Calculated properties

PbZr2N2 (space group P4/nmm)
functional: r²SCAN
E_f: -1.4 eV/atom

Co16Ni13 intermetallic (space group I-43m)
functional: r²SCAN
average volume per atom: 11 A^3/atom

titanium mercury nitride (Ti8Hg6N5) (space group P-3m1)
functional: r²SCAN
average volume per atom: 15 A^3/atom

BaBi2Ru8O24 (space group Cm)
functional: harmonic phonons (r2SCAN+rVV10, with PBEsol+U's Born charges)
lowest Γ-point optical phonon frequency (r2SCAN, negative if imaginary): 25 cm⁻¹
highest optical phonon frequency at the Gamma point calculated with r2SCAN without LO/TO splitting: 679 cm⁻¹
minimum r2SCAN phonon frequency at cell-doubling zone-boundary points (negative if imaginary): 12 cm⁻¹
largest imaginary phonon frequency (r2SCAN, given as negative, 0 if none): 0 cm⁻¹
highest frequency in the r²SCAN phonon dispersion: 698 cm⁻¹
centre of gravity of the r²SCAN vibrational density of states: 363 cm⁻¹

KThPt4 intermetallic (space group P6/mmm)
functional: r²SCAN
total magnetic moment per atom: 0.0 μB per atom

CdSnO2(OH)2 (space group Cm)
functional: r²SCAN
shear modulus: 40 GPa
elastic modulus (E): 103 GPa

HfZrO4 (space group P-1)
functional: r²SCAN
E_f: -3.8 eV/atom

bismuth scandium telluride (BiScTe3) (space group R3m)
functional: r²SCAN
E_f: -0.8 eV/atom

silver indium gallium oxide (Ag2InGaO4) (space group P-3m1)
functional: r2SCANh
total magnetic moment per atom: 0.0 μB per atom

Rh5AgSn2 intermetallic (space group Pbam)
functional: r²SCAN
shear modulus: 70 GPa
elastic modulus (E): 188 GPa

MnCo4Al5 intermetallic (space group P4/m)
functional: r²SCAN
average volume per atom: 12 A^3/atom

Cu2FNb7O20Tc (space group Cm)
functional: r2SCANh
calculated E_g (direct): 1.67 eV
density: 5.94 g/cm³
decomposition energy (negative if stable): 68 meV per atom